First-principles data

## TlSbTeSe (R3m)
DFT-r2SCAN results
shear modulus: 18 GPa
Young's modulus: 46 GPa

## NaLiGeP2 (#10), (100)-oriented surface
DFT-r2SCAN results
surface energy: 0.49 J/m²

## Zn3Be2S5 (P21), (20-1) surface
DFT-r2SCAN results
surface energy: 0.53 J/m²

## CsGd2AgS4 (Cmcm)
r2SCAN+rVV10 results
remark: without scattering by spins
lattice thermal conductivity along a at 300 K by the Boltzmann equation in r2SCAN: 3.13 W/(m K)
lattice thermal conductivity along b at 300 K by the Boltzmann equation in r2SCAN: 1.92 W/(m K)
lattice thermal conductivity along c at 300 K by the Boltzmann equation in r2SCAN: 1.98 W/(m K)
mean lattice thermal conductivity with one isotope of each element at 300 K by the Boltzmann equation in r2SCAN: 2.35 W/(m K)
lattice thermal conductivity in its best direction at 300 K by the Boltzmann equation in r2SCAN: 3.13 W/(m K)